compound, symmetry, case, theory, Bader charge of Ir [e], magnetic moment of Ir [μB], relaxation volume [Å³], shortest Ir-C distance [Å], shortest Ir-Nb distance [Å]
NbC (niobium carbide), Fm-3m, "one excess Ir atom, kick-out configuration on an C site", DFT (r2SCAN), -1.17, 0, 21.5, 2.07, 2.45